Calculated properties

| crystal | symmetry | system | method | remark | result |
|---|---|---|---|---|---|
| titanium mononitride | Fm$\bar{3}$m, #225 | B step (close-packed, with a triangular microfacet) on the N-ended (111) surface, single-height step on vicinal (221) with 8.6 Å wide terraces, no reconstruction, PBEsol lowest-energy edge at midpoint chemical potentials, minimum coordination number 3 at N, N-deficient by 0.67 atoms per repeat unit with respect to the bulk and terraces, at the Ti site with coordination number 4 within 2.53 Å | PBEsol | - | atomic shift from the bulk-truncated position perpendicular to the vicinal plane (positive toward the vacuum) -0.26 Å; average relative bond-length change Δd/d$_{bulk}$ -6.6 %; centre of gravity of the occupied d states referenced to the Fermi energy -3.46 eV |
| TiAl3 | I4/mmm | (110) surface, D022 structure, 16.2 Å slab, relaxed in the 1×1 cell, cut between atomic planes 1.35 Å apart, with Al outermost on one side and Ti and Al on the other, on the side cut with Ti and Al outermost, for the Al atom 0.15 Å below the outermost atom | r²SCAN | may depend on the slab's thickness; r2SCAN probably overstates the clean faces' magnetism | outward displacement from the ideal bulk position 0.96 Å; lateral atomic relaxation from the bulk-truncated position 1.40 Å; Bader charge -1.04 e; minimum Al-Al distance 2.511 Å |
| ruthenium aluminide | Pm$\bar{3}$m, #221 | step along [001] on the (110) surface, unreconstructed single-layer step, vicinal (320) surface, terrace width 10.5 Å, second most stable edge termination in PBEsol at mid-range chemical potentials, lowest-coordinated atom Ru (CN 8), deficit of 0.5 Al atoms per period relative to bulk and terraces, averaged over Al atoms with CN 10 (cutoff 3.09 Å) | PBEsol | - | atomic shift from the bulk-truncated position perpendicular to the vicinal plane (positive toward the vacuum) -0.03 Å; average relative bond-length change Δd/d$_{bulk}$ 0.3 % |
| molybdenum disilicide | - | step along [1-11] on the (110) surface, C11b structure, unreconstructed, one layer high, from the vicinal (2 1 -1) surface with terraces 5.9 Å wide, third lowest-energy edge termination in PBEsol at midway chemical potentials, whose least coordinated atom is Mo with 5 neighbours, with 1 fewer Si atom per period than the crystal and its terraces would have, for the Si atom with 9 neighbours within 3.13 Å | PBEsol | - | atomic shift from the bulk-truncated position perpendicular to the vicinal plane (positive toward the vacuum) 0.08 Å; average relative bond-length change Δd/d$_{bulk}$ 0.0 % |
| nickel monoaluminide | Pm$\bar{3}$m, #221 | step along [011] on the Al-ended (100) surface, unreconstructed, one layer high, from the vicinal (5 -1 1) surface with terraces 10.1 Å wide, third lowest-energy edge termination in PBEsol at midway chemical potentials, whose least coordinated atom is Al with 4 neighbours, with 1 more Al atom per period than the crystal and its terraces would have, for the Al atom with 4 neighbours within 2.98 Å | PBEsol | - | atomic shift from the bulk-truncated position perpendicular to the vicinal plane (positive toward the vacuum) -0.21 Å; average relative bond-length change Δd/d$_{bulk}$ -4.2 % |
| NiSi2 | - | open step along [11-2] on the (111) surface, fluorite structure, unreconstructed, terrace ending in a whole Si-Ni-Si layer, one layer high, from the vicinal (132) surface with terraces 7.6 Å wide, second lowest-energy edge termination in PBEsol at midway chemical potentials, whose least coordinated atom is Si with 5 neighbours, with 1 more Si atom per period than the crystal and its terraces would have, for the Ni atom with 6 neighbours within 2.80 Å | PBEsol | - | atomic shift from the bulk-truncated position perpendicular to the vicinal plane (positive toward the vacuum) -0.14 Å; average relative bond-length change Δd/d$_{bulk}$ -1.2 %; centre of gravity of the occupied d states referenced to the Fermi energy -2.84 eV |
| cobalt disilicide(311) | Fm$\bar{3}$m, #225 | fluorite-type structure, 16.0 Å slab, relaxed in the 1×1 cell, cut between atomic planes 0.40 Å apart, with Co outermost on one side and Si on the other, on the side cut with Si outermost, for the outermost Si atom | r²SCAN | may be of another magnetic state; r2SCAN probably overstates the clean faces' magnetism | outward displacement from the ideal bulk position -0.19 Å; lateral atomic relaxation from the bulk-truncated position 0.08 Å; Bader charge 0.28 e; shortest Si-Co interatomic distance 2.227 Å |
| scandium trialuminide | - | B step (close-packed, with a triangular microfacet) on the (111) surface, L12 structure, unreconstructed, one layer high, from the vicinal (332) surface with terraces 13.3 Å wide, lowest-energy edge termination in PBEsol at midway chemical potentials, whose least coordinated atom is Al with 7 neighbours, with 0.33 fewer Sc atoms per period than the crystal and its terraces would have, mean over the Sc atoms with 9 neighbours within 3.46 Å | PBEsol | - | atomic shift from the bulk-truncated position perpendicular to the vicinal plane (positive toward the vacuum) -0.04 Å; average relative bond-length change Δd/d$_{bulk}$ -0.8 %; centre of gravity of the occupied d states referenced to the Fermi energy -1.38 eV |
| copper | Fm$\bar{3}$m, #225 | kink in the step along [011] on the (100) surface, stepped and kinked (11 $\bar{2}$ 1) surface, not reconstructed, inter-kink distance = 7.6 Å, terrace width = 9.3 Å, at the Cu site coordinated by 11 atoms within 3.03 Å | PBEsol | - | atomic shift from the bulk-truncated position perpendicular to the vicinal plane (positive toward the vacuum) 0.02 Å; average relative bond-length change Δd/d$_{bulk}$ -0.4 %; centre of gravity of the occupied d states referenced to the Fermi energy -2.83 eV |
| CoAl | Pm-3m | (111) surface, 16.3 Å slab, relaxed in the 1×1 cell, cut between atomic planes 0.81 Å apart, with Al outermost on one side and Co on the other, on the side cut with Al outermost, for the Co atom 2.48 Å below the outermost atom | r²SCAN | r2SCAN probably overstates the clean faces' magnetism | outward displacement from the ideal bulk position -0.04 Å; lateral atomic relaxation from the bulk-truncated position 0.00 Å; Bader charge -1.82 e; shortest Co-Al interatomic distance 2.398 Å; on-site magnetic moment m 0.10 Bohr magnetons |
| tungsten | Im$\bar{3}$m, #229 | step along [001] on the (110) surface, vicinal (750), 13.4 Å terraces, step height 1 ML, no reconstruction, W site with CN = 13 for r$_{cut}$ = 3.28 Å | PBEsol | - | atomic shift from the bulk-truncated position perpendicular to the vicinal plane (positive toward the vacuum) 0.01 Å; average relative bond-length change Δd/d$_{bulk}$ -0.7 %; centre of gravity of the occupied d states referenced to the Fermi energy -3.08 eV |
| Co | P63/mmc | close-packed steps (A and B in turn) on the (0001) surface, unreconstructed, one layer high, from the vicinal (01-18) surface with terraces 8.5 Å wide, mean of two alternating steps, mean over the Co atoms with 7 neighbours within 2.92 Å | PBEsol | - | atomic shift from the bulk-truncated position perpendicular to the vicinal plane (positive toward the vacuum) -0.11 Å; average relative bond-length change Δd/d$_{bulk}$ -1.9 %; centre of gravity of the occupied d states referenced to the Fermi energy -1.99 eV; on-site magnetic moment m 1.80 Bohr magnetons |
| tantalum mononitride(11$\bar{2}$0) | P$\bar{6}$m2, #187 | WC-type structure, 16.1 Å slab, relaxed in the 1×1 cell, cut between atomic planes 1.47 Å apart, with Ta and N outermost on both sides, for the Ta atom 1.35 Å below the outermost atom | r²SCAN | r2SCAN probably overstates the clean faces' magnetism | outward displacement from the ideal bulk position 0.03 Å; lateral atomic relaxation from the bulk-truncated position 0.01 Å; Bader charge 1.83 e; shortest Ta-N interatomic distance 2.158 Å; on-site magnetic moment m 0.08 Bohr magnetons |
| Ir | Fm-3m | kink in the B step (close-packed, with a triangular microfacet) on the (111) surface, unreconstructed, from the vicinal (13 15 7) surface with kinks 9.5 Å apart and terraces 7.8 Å wide, mean over the Ir atoms with 7 neighbours within 3.25 Å | PBEsol | - | atomic shift from the bulk-truncated position perpendicular to the vicinal plane (positive toward the vacuum) -0.15 Å; average relative bond-length change Δd/d$_{bulk}$ -2.5 %; centre of gravity of the occupied d states referenced to the Fermi energy -2.97 eV |
| hafnia($\bar{1}$11) | P2$_{1}$/c, #14 | baddeleyite structure, axes a < b < c, β = 100°, 15.7 Å slab, relaxed in the 1×1 cell, cut between atomic planes 0.67 Å apart, with O outermost on both sides, for the Hf atom 0.89 Å below the outermost atom | r²SCAN | - | outward displacement from the ideal bulk position 0.00 Å; lateral atomic relaxation from the bulk-truncated position 0.06 Å; Bader charge 2.63 e; shortest Hf-O interatomic distance 1.97 Å |
| niobium trialuminide(001) | I4/mmm, #139 | D022 structure, 17.1 Å slab, relaxed in the 1×1 cell, cut between atomic planes 2.14 Å apart, with Al outermost on one side and Nb and Al on the other, on the side cut with Nb and Al outermost, for the Al atom 2.32 Å below the outermost atom | r²SCAN | may depend on the slab's thickness | outward displacement from the ideal bulk position 0.03 Å; lateral atomic relaxation from the bulk-truncated position 0.00 Å; Bader charge 0.20 e; minimum Al-Al distance 2.71 Å |
| titanium disilicide(001) | Fddd, #70 | C54 structure, axes b < a < c, 17.0 Å slab, relaxed in the 1×1 cell, cut between atomic planes 2.13 Å apart, with Ti and Si outermost on both sides, for the Ti atom 2.09 Å below the outermost atom | r²SCAN | - | outward displacement from the ideal bulk position 0.03 Å; lateral atomic relaxation from the bulk-truncated position 0.00 Å; Bader charge 1.22 e; shortest Ti-Si interatomic distance 2.558 Å |
| silicon nitride(0001) | P6$_{3}$/m, #176 | β-Si3N4-type structure, 17.4 Å slab, relaxed in the 1×1 cell, cut between atomic planes 1.45 Å apart, with Si and N outermost on both sides, on one of the slab's two faces, for the N atom 0.46 Å below the outermost atom | r²SCAN | may depend on the slab's thickness | outward displacement from the ideal bulk position 0.03 Å; lateral atomic relaxation from the bulk-truncated position 0.81 Å; Bader charge -2.23 e; shortest N-Si interatomic distance 1.744 Å |
| silicon carbide(10$\bar{1}$0) | P6$_{3}$mc, #186 | 4H polytype, 16.0 Å slab, relaxed in the 1×1 cell, cut between atomic planes 0.89 Å apart, with Si and C outermost on both sides, for the Si atom 0.06 Å below the outermost atom | r²SCAN | - | outward displacement from the ideal bulk position -0.18 Å; lateral atomic relaxation from the bulk-truncated position 0.10 Å; Bader charge 2.44 e; shortest Si-C interatomic distance 1.716 Å |
| titanium aluminide(111) | P4/mmm, #123 | L10 structure, 16.2 Å slab, relaxed in the 1×1 cell, cut between atomic planes 2.31 Å apart, with Ti and Al outermost on both sides, for the Al atom 2.38 Å below the outermost atom | r²SCAN | r2SCAN probably overstates the clean faces' magnetism | outward displacement from the ideal bulk position 0.01 Å; lateral atomic relaxation from the bulk-truncated position 0.01 Å; Bader charge -0.72 e; shortest Al-Ti interatomic distance 2.796 Å; on-site magnetic moment m 0.01 Bohr magnetons |
| LiNbO3 | R3c | (11-20) surface, LiNbO3-type structure, 15.4 Å slab, relaxed in the 1×1 cell, a corrugated cut whose sides interlock by 0.73 Å, with O outermost on both sides, for the Nb atom 1.33 Å below the outermost atom | r²SCAN | a lower structure may be missing | outward displacement from the ideal bulk position 0.30 Å; lateral atomic relaxation from the bulk-truncated position 0.31 Å; Bader charge 2.67 e; shortest Nb-O interatomic distance 1.717 Å |
| Ru | P63/mmc | kink in the close-packed steps (A and B in turn) on the (0001) surface, unreconstructed, from the vicinal (-1 3 -2 18) surface with kinks 6.7 Å apart and terraces 8.4 Å wide, mean of the A and B steps, mean over the Ru atoms with 11 neighbours within 3.15 Å | PBEsol | - | atomic shift from the bulk-truncated position perpendicular to the vicinal plane (positive toward the vacuum) 0.03 Å; average relative bond-length change Δd/d$_{bulk}$ -0.4 %; centre of gravity of the occupied d states referenced to the Fermi energy -3.19 eV |
| elemental silver | Fm$\bar{3}$m, #225 | kink in the step along [011] on the (100) surface, stepped and kinked (29 $\bar{5}$ 3) surface, not reconstructed, inter-kink distance = 11.5 Å, terrace width = 10.4 Å, at the Ag site coordinated by 11 atoms within 3.44 Å | PBEsol | - | atomic shift from the bulk-truncated position perpendicular to the vicinal plane (positive toward the vacuum) 0.04 Å; average relative bond-length change Δd/d$_{bulk}$ -0.3 %; centre of gravity of the occupied d states referenced to the Fermi energy -4.30 eV |
| Mo | Im-3m | kink in the step along [1-11] on the (110) surface, unreconstructed, from the vicinal (17 14 -5) surface with kinks 11.7 Å apart and terraces 9.1 Å wide, for the Mo atom with 13 neighbours within 3.25 Å | PBEsol | - | atomic shift from the bulk-truncated position perpendicular to the vicinal plane (positive toward the vacuum) 0.07 Å; average relative bond-length change Δd/d$_{bulk}$ -0.7 %; centre of gravity of the occupied d states referenced to the Fermi energy -2.64 eV |
| tantalum metal | Im$\bar{3}$m, #229 | step along [001] on the (110) surface, vicinal (310), 4.6 Å terraces, step height 1 ML, no reconstruction, Ta site with CN = 11 for r$_{cut}$ = 3.41 Å | PBEsol | - | atomic shift from the bulk-truncated position perpendicular to the vicinal plane (positive toward the vacuum) 0.02 Å; average relative bond-length change Δd/d$_{bulk}$ -0.6 %; centre of gravity of the occupied d states referenced to the Fermi energy -1.69 eV |
| magnesia(100) | Fm$\bar{3}$m, #225 | slab thickness 16.8 Å, 1×1 surface unit cell, geometry optimized, interplanar distance at the cut 2.10 Å, mixed Mg/O termination on both faces, uppermost O atom | r²SCAN | - | outward displacement from the ideal bulk position 0.02 Å; lateral atomic relaxation from the bulk-truncated position 0.00 Å; Bader charge -1.68 e; shortest O-Mg interatomic distance 2.098 Å |
| Al | Fm-3m | (310) surface, 15.8 Å slab, relaxed in the 1×1 cell, cut between atomic planes 0.63 Å apart, for the Al atom 2.44 Å below the outermost atom | r²SCAN | - | outward displacement from the ideal bulk position -0.04 Å; lateral atomic relaxation from the bulk-truncated position 0.03 Å; Bader charge -0.05 e; minimum Al-Al distance 2.736 Å |
| rhodium metal | Fm$\bar{3}$m, #225 | open step along [11-2] on the (111) surface, vicinal (465), 13.3 Å terraces, step height 1 ML, no reconstruction, Rh site with CN = 8 for r$_{cut}$ = 3.20 Å | PBEsol | - | atomic shift from the bulk-truncated position perpendicular to the vicinal plane (positive toward the vacuum) -0.10 Å; average relative bond-length change Δd/d$_{bulk}$ -1.4 %; centre of gravity of the occupied d states referenced to the Fermi energy -2.50 eV |
| CaF2 | Fm-3m | (211) surface, fluorite-type structure, 15.5 Å slab, relaxed in the 1×1 cell, cut between atomic planes 1.11 Å apart, with Ca and F outermost on both sides, for the Ca atom 2.18 Å below the outermost atom | r²SCAN | may depend on the slab's thickness | outward displacement from the ideal bulk position -0.03 Å; lateral atomic relaxation from the bulk-truncated position 0.07 Å; Bader charge 1.70 e; shortest Ca-F interatomic distance 2.263 Å |
| gallium(III) oxide(100) | C2/m, #12 | β-gallia-type structure, axes b < c < a, β = 104°, 17.9 Å slab, relaxed in the 1×1 cell, cut between atomic planes 1.83 Å apart, with O outermost on both sides, for the O atom 2.17 Å below the outermost atom | r²SCAN | - | outward displacement from the ideal bulk position -0.07 Å; lateral atomic relaxation from the bulk-truncated position 0.03 Å; Bader charge -1.31 e; shortest O-Ga interatomic distance 1.832 Å |
| NaCl | Fm-3m | (110) surface, 15.8 Å slab, relaxed in the 1×1 cell, cut between atomic planes 1.98 Å apart, with Na and Cl outermost on both sides, for the Na atom 0.17 Å below the outermost atom | r²SCAN | - | outward displacement from the ideal bulk position -0.18 Å; lateral atomic relaxation from the bulk-truncated position 0.00 Å; Bader charge 0.89 e; shortest Na-Cl interatomic distance 2.69 Å |